Simulation summary

CuDy3O (Cmcm, no. 63), (130) slab | DFT-r2SCAN | surface energy 1.14 J m⁻²
rhombohedral K2O3Sn2 (R-3m, no. 166), (10-17) slab | r2SCAN+rVV10 | surface energy 0.55 J m⁻²
Ba4KO5 (Immm, no. 71), (011) slab | r2SCAN+rVV10 | surface energy 0.58 J m⁻²
Si3Ti2 (Fmmm, no. 69), (113) slab | DFT-r2SCAN | surface energy 1.49 J m⁻²
Ba2F10Zn3 (C2/m, no. 12), (20-1) slab | r2SCAN+rVV10 | surface energy 0.77 J m⁻²
BeCu2S4Sn (I-42m, no. 121), (001) slab | r2SCAN+rVV10 | surface energy 0.68 J m⁻²
Cr5Se8 (C2/m), (31-2) surface | DFT-r2SCAN | surface energy 0.54 J m⁻²
Ge2Pd3 (Cmcm, no. 63), (111) slab | r2SCAN+rVV10 | surface energy 1.47 J m⁻²